- AuPt2Ba6 (space group P-31m, #162), neutral antisite gold on the platinum sublattice, 27-site supercell: HSE06 density of states within about 0.4 eV of the Fermi energy 0.622 states/eV per atom
- In2NiLu (space group Cmcm, #63): PBEsol density of states within about 0.4 eV of the Fermi energy 0.426 states/eV per atom, isotropic shear modulus μ (Hill approximation) 44.67 GPa, VRH-averaged elastic modulus E 116.0 GPa, maximum phonon frequency at Γ (simulation cell) 208.2 cm-1, ν_VRH 0.298, aggregate compressional wave velocity V_P 3.960 km/s